DFT results

## vacancy-compensated Ca-doped HfO$_{2}$ in the antipolar Pbca structure, 3.12% Ca on cation sites, 1.56% V_O on O sites, epitaxial constraint: polar phase (111), biaxial strain -2%, orientation of lowest energy for this phase, 1 SQS, Hf$_{31}$CaO$_{63}$
r²SCAN results
remark: not checked against measurements
shortest lattice parameter of the pseudocubic cell: 4.981 angstrom
pseudocubic lattice parameter b$_{pc}$, with a$_{pc}$ ≤ b$_{pc}$ ≤ c$_{pc}$: 5.050 angstrom
longest pseudocubic lattice parameter: 5.202 angstrom

## tetragonal P42/nmc phase of HfO$_{2}$ with 12.5% of its cations replaced by Y, one adjacent cation plane after another along the c axis of the polar phase, and 3.12% of its O atoms removed for charge neutrality, fully relaxed Hf$_{28}$Y$_{4}$O$_{62}$ supercell
DFT-LDA results
remark: not checked against measurements; the tetragonal cell is distorted, and is tetragonal only on average
shortest lattice parameter of the pseudocubic cell: 5.053 angstrom
pseudocubic lattice parameter b$_{pc}$, with a$_{pc}$ ≤ b$_{pc}$ ≤ c$_{pc}$: 5.066 angstrom
longest pseudocubic lattice parameter: 5.069 angstrom

## P42/nmc tetragonal ZrO$_{2}$, Er on 18.8% of cation sites, compensating O vacancies on 4.69% of O sites, cell and ions relaxed to zero stress, single Zr$_{26}$Er$_{6}$O$_{61}$ SQS cell
HSE results
remark: not checked against measurements; the tetragonal cell is distorted, and is tetragonal only on average; nearer to cubic than to tetragonal
shortest lattice parameter of the pseudocubic cell: 5.139 angstrom
pseudocubic lattice parameter b$_{pc}$, with a$_{pc}$ ≤ b$_{pc}$ ≤ c$_{pc}$: 5.141 angstrom
longest pseudocubic lattice parameter: 5.145 angstrom

## monoclinic ZrO$_{2}$, space group P21/c, doped with strontium (3.12% of cation sites) and containing 1.56% compensating oxygen vacancies, epitaxial constraint: polar phase (001), biaxial strain -3%, orientation of lowest energy for this phase, 1 SQS, Zr$_{31}$SrO$_{63}$
r2SCAN+rVV10 results
remark: not checked against measurements
shortest lattice parameter of the pseudocubic cell: 4.914 angstrom
pseudocubic lattice parameter b$_{pc}$, with a$_{pc}$ ≤ b$_{pc}$ ≤ c$_{pc}$: 5.123 angstrom
longest pseudocubic lattice parameter: 5.415 angstrom

## P42/nmc tetragonal HfO$_{2}$, Sc on 12.5% of cation sites, compensating O vacancies on 3.12% of O sites, epitaxial constraint: polar phase (001), biaxial strain -2%, orientation of lowest energy for this phase, 1 SQS, Hf$_{28}$Sc$_{4}$O$_{62}$
GGA-PBEsol results
remark: not checked against measurements; the tetragonal cell is distorted, and is tetragonal only on average
shortest lattice parameter of the pseudocubic cell: 4.927 angstrom
pseudocubic lattice parameter b$_{pc}$, with a$_{pc}$ ≤ b$_{pc}$ ≤ c$_{pc}$: 5.098 angstrom
longest pseudocubic lattice parameter: 5.150 angstrom

## tetragonal (P42/nmc) Hf0.5Zr0.5O2 with Sc on 12.5% of the cation sites and compensating vacancies on 3.12% of the O sites, stress-free, one quasi-random Hf14Zr14Sc4O62 cell
r²SCAN results
remark: not checked against measurements; the tetragonal cell has distorted in this method
shortest lattice parameter of the pseudocubic cell: 5.072 angstrom
pseudocubic lattice parameter b$_{pc}$, with a$_{pc}$ ≤ b$_{pc}$ ≤ c$_{pc}$: 5.094 angstrom
longest pseudocubic lattice parameter: 5.171 angstrom

## Ce-substituted Pbca Hf$_{0.25}$Zr$_{0.75}$O$_{2}$ (antipolar orthorhombic), Ce/(all cations) = 6.25%, cell and ions relaxed to zero stress, single Zr$_{23}$Hf$_{7}$Ce$_{2}$O$_{64}$ SQS cell
DFT-LDA results
shortest lattice parameter of the pseudocubic cell: 5.008 angstrom
pseudocubic lattice parameter b$_{pc}$, with a$_{pc}$ ≤ b$_{pc}$ ≤ c$_{pc}$: 5.051 angstrom
longest pseudocubic lattice parameter: 5.218 angstrom

## vacancy-compensated Ca-doped ZrO$_{2}$ in the antipolar Pbca structure, 3.12% Ca on cation sites, 1.56% V_O on O sites, epitaxial constraint: polar phase (111), biaxial strain -2%, orientation of lowest energy for this phase, 1 SQS, Zr$_{31}$CaO$_{63}$
r2SCAN+rVV10 results
remark: not checked against measurements
shortest lattice parameter of the pseudocubic cell: 5.010 angstrom
pseudocubic lattice parameter b$_{pc}$, with a$_{pc}$ ≤ b$_{pc}$ ≤ c$_{pc}$: 5.072 angstrom
longest pseudocubic lattice parameter: 5.229 angstrom

## monoclinic (P21/c) Hf0.5Zr0.5O2 with Pb on 9.38% of the cation sites and compensating vacancies on 4.69% of the O sites, stress-free, one quasi-random Zr15Hf14Pb3O61 cell
HSE results
remark: not checked against measurements
shortest lattice parameter of the pseudocubic cell: 5.180 angstrom
pseudocubic lattice parameter b$_{pc}$, with a$_{pc}$ ≤ b$_{pc}$ ≤ c$_{pc}$: 5.184 angstrom
longest pseudocubic lattice parameter: 5.355 angstrom

## polar orthorhombic (Pca21) Hf0.5Zr0.5O2, clamped to the polar phase's (111) plane at -1% biaxial strain, in its own lowest orientation, one quasi-random Hf16Zr16O64 cell
r2SCAN+rVV10 results
remark: not checked against measurements
shortest lattice parameter of the pseudocubic cell: 5.023 angstrom
pseudocubic lattice parameter b$_{pc}$, with a$_{pc}$ ≤ b$_{pc}$ ≤ c$_{pc}$: 5.047 angstrom
longest pseudocubic lattice parameter: 5.225 angstrom

## P42/nmc-phase Hf$_{0.5}$Zr$_{0.5}$O$_{2}$ with 3.12% La and 3.12% Gd cation substitution, compensated by vacancies on 1.56% of the O sites, cell and ions relaxed to zero stress, single Hf$_{15}$Zr$_{15}$LaGdO$_{63}$ SQS cell
r2SCAN+rVV10 results
remark: not checked against measurements; the tetragonal cell is distorted, and is tetragonal only on average
shortest lattice parameter of the pseudocubic cell: 5.108 angstrom
pseudocubic lattice parameter b$_{pc}$, with a$_{pc}$ ≤ b$_{pc}$ ≤ c$_{pc}$: 5.110 angstrom
longest pseudocubic lattice parameter: 5.194 angstrom

## vacancy-compensated Sm-doped ZrO$_{2}$ in the antipolar Pbca structure, 12.5% Sm on cation sites, 3.12% V_O on O sites, cell and ions relaxed to zero stress, single Zr$_{28}$Sm$_{4}$O$_{62}$ SQS cell
DFT-LDA results
remark: not checked against measurements
shortest lattice parameter of the pseudocubic cell: 5.070 angstrom
pseudocubic lattice parameter b$_{pc}$, with a$_{pc}$ ≤ b$_{pc}$ ≤ c$_{pc}$: 5.111 angstrom
longest pseudocubic lattice parameter: 5.187 angstrom

## P42/nmc tetragonal HfO$_{2}$, Mg on 3.12% of cation sites, compensating O vacancies on 1.56% of O sites, epitaxial constraint: polar phase (001), biaxial strain +1%, orientation of lowest energy for this phase, 1 SQS, Hf$_{31}$MgO$_{63}$
DFT-LDA results
remark: not checked against measurements; the tetragonal cell is distorted, and is tetragonal only on average
shortest lattice parameter of the pseudocubic cell: 4.994 angstrom
pseudocubic lattice parameter b$_{pc}$, with a$_{pc}$ ≤ b$_{pc}$ ≤ c$_{pc}$: 5.025 angstrom
longest pseudocubic lattice parameter: 5.226 angstrom

## tetragonal P42/nmc ZrO$_{2}$ with Si substituting 6.25% of the cations, epitaxial constraint: polar phase (111), biaxial strain -1%, orientation of lowest energy for this phase, 1 SQS, Zr$_{30}$Si$_{2}$O$_{64}$
GGA-PBEsol results
remark: not checked against measurements
shortest lattice parameter of the pseudocubic cell: 5.045 angstrom
pseudocubic lattice parameter b$_{pc}$, with a$_{pc}$ ≤ b$_{pc}$ ≤ c$_{pc}$: 5.050 angstrom
longest pseudocubic lattice parameter: 5.226 angstrom

## Ti-substituted Pbca Hf$_{0.5}$Zr$_{0.5}$O$_{2}$ (antipolar orthorhombic), Ti/(all cations) = 6.25%, epitaxial constraint: polar phase (111), biaxial strain -3%, orientation of lowest energy for this phase, 1 SQS, Hf$_{15}$Zr$_{15}$Ti$_{2}$O$_{64}$
GGA-PBEsol results
remark: not checked against measurements
shortest lattice parameter of the pseudocubic cell: 4.949 angstrom
pseudocubic lattice parameter b$_{pc}$, with a$_{pc}$ ≤ b$_{pc}$ ≤ c$_{pc}$: 4.987 angstrom
longest pseudocubic lattice parameter: 5.162 angstrom

## Ti-substituted Pbca HfO$_{2}$ (antipolar orthorhombic), Ti/(all cations) = 6.25%, epitaxial constraint: polar phase (001), biaxial strain -3%, orientation of lowest energy for this phase, 1 SQS, Hf$_{30}$Ti$_{2}$O$_{64}$
r2SCAN+rVV10 results
remark: not checked against measurements
shortest lattice parameter of the pseudocubic cell: 4.849 angstrom
pseudocubic lattice parameter b$_{pc}$, with a$_{pc}$ ≤ b$_{pc}$ ≤ c$_{pc}$: 5.065 angstrom
longest pseudocubic lattice parameter: 5.243 angstrom

## monoclinic Hf$_{0.5}$Zr$_{0.5}$O$_{2}$, space group P21/c, doped with europium (6.25% of cation sites) and containing 1.56% compensating oxygen vacancies, cell and ions relaxed to zero stress, single Hf$_{15}$Zr$_{15}$Eu$_{2}$O$_{63}$ SQS cell
r²SCAN results
remark: not checked against measurements
shortest lattice parameter of the pseudocubic cell: 5.163 angstrom
pseudocubic lattice parameter b$_{pc}$, with a$_{pc}$ ≤ b$_{pc}$ ≤ c$_{pc}$: 5.226 angstrom
longest pseudocubic lattice parameter: 5.334 angstrom

## tetragonal (P42/nmc) Hf0.5Zr0.5O2 with Ce on 6.25% of the cation sites, clamped to the polar phase's (111) plane at +1% biaxial strain, in its own lowest orientation, one quasi-random Hf15Zr15Ce2O64 cell
r²SCAN results
remark: not checked against measurements; the tetragonal cell has distorted in this method
shortest lattice parameter of the pseudocubic cell: 5.107 angstrom
pseudocubic lattice parameter b$_{pc}$, with a$_{pc}$ ≤ b$_{pc}$ ≤ c$_{pc}$: 5.119 angstrom
longest pseudocubic lattice parameter: 5.248 angstrom

## m-Hf$_{0.5}$Zr$_{0.5}$O$_{2}$ (space group P21/c) with substitutional Al at 6.25% and Ge at 3.12% of cation sites plus charge-compensating vacancies at 1.56% of O sites, cell and ions relaxed to zero stress, single Zr$_{15}$Hf$_{14}$Al$_{2}$GeO$_{63}$ SQS cell
r²SCAN results
remark: not checked against measurements
shortest lattice parameter of the pseudocubic cell: 5.101 angstrom
pseudocubic lattice parameter b$_{pc}$, with a$_{pc}$ ≤ b$_{pc}$ ≤ c$_{pc}$: 5.143 angstrom
longest pseudocubic lattice parameter: 5.326 angstrom

## P42/nmc tetragonal ZrO$_{2}$, Al on 6.25% of cation sites, compensating O vacancies on 1.56% of O sites, epitaxial constraint: polar phase (111), biaxial strain -1%, orientation of lowest energy for this phase, 1 SQS, Zr$_{30}$Al$_{2}$O$_{63}$
GGA-PBEsol results
remark: not checked against measurements
shortest lattice parameter of the pseudocubic cell: 5.049 angstrom
pseudocubic lattice parameter b$_{pc}$, with a$_{pc}$ ≤ b$_{pc}$ ≤ c$_{pc}$: 5.056 angstrom
longest pseudocubic lattice parameter: 5.192 angstrom

## monoclinic (P21/c) Hf0.5Zr0.5O2 with Ga on 12.5% of the cation sites and compensating vacancies on 3.12% of the O sites, clamped to the polar phase's (001) plane at 0% biaxial strain, in its own lowest orientation, one quasi-random Hf14Zr14Ga4O62 cell
r2SCAN+rVV10 results
remark: not checked against measurements
shortest lattice parameter of the pseudocubic cell: 5.015 angstrom
pseudocubic lattice parameter b$_{pc}$, with a$_{pc}$ ≤ b$_{pc}$ ≤ c$_{pc}$: 5.251 angstrom
longest pseudocubic lattice parameter: 5.254 angstrom

## Y/Gd co-doped Hf$_{0.5}$Zr$_{0.5}$O$_{2}$ (3.12/3.12 cat.%, antipolar o-phase, Pbca) with 1.56% of its O sites vacant for charge balance, cell and ions relaxed to zero stress, single Hf$_{15}$Zr$_{15}$YGdO$_{63}$ SQS cell
DFT-LDA results
remark: not checked against measurements
shortest lattice parameter of the pseudocubic cell: 4.985 angstrom
pseudocubic lattice parameter b$_{pc}$, with a$_{pc}$ ≤ b$_{pc}$ ≤ c$_{pc}$: 5.044 angstrom
longest pseudocubic lattice parameter: 5.207 angstrom

## monoclinic Hf$_{0.5}$Zr$_{0.5}$O$_{2}$, space group P21/c, doped with iron (18.8% of cation sites) and containing 4.69% compensating oxygen vacancies, cell and ions relaxed to zero stress, single Hf$_{13}$Zr$_{13}$Fe$_{6}$O$_{61}$ SQS cell
r²SCAN results
remark: not checked against measurements; an electronic state is unsure
shortest lattice parameter of the pseudocubic cell: 5.128 angstrom
pseudocubic lattice parameter b$_{pc}$, with a$_{pc}$ ≤ b$_{pc}$ ≤ c$_{pc}$: 5.142 angstrom
longest pseudocubic lattice parameter: 5.298 angstrom

## monoclinic ZrO$_{2}$, space group P21/c, doped with thulium (12.5% of cation sites) and containing 3.12% compensating oxygen vacancies, cell and ions relaxed to zero stress, single Zr$_{28}$Tm$_{4}$O$_{62}$ SQS cell
DFT-LDA results
remark: not checked against measurements
shortest lattice parameter of the pseudocubic cell: 5.150 angstrom
pseudocubic lattice parameter b$_{pc}$, with a$_{pc}$ ≤ b$_{pc}$ ≤ c$_{pc}$: 5.168 angstrom
longest pseudocubic lattice parameter: 5.298 angstrom